Cu in Fm-3m, No. 225, substitutional Al-F pair (both on Cu sites), 108-site supercell, 2.97 Å apart, on lattice sites 2.53 Å apart, sharing no host neighbours
functional: r2SCAN
relaxation volume change ΔV_rel on pairing: 0.6 Å3
maximum host-atom displacement: 0.08 angstrom
Bader charge on Al: 1.68 e
minimum Al-Cu distance: 2.52 angstrom
off-center displacement of Al: 0.02 angstrom
Bader charge on F: -0.76 e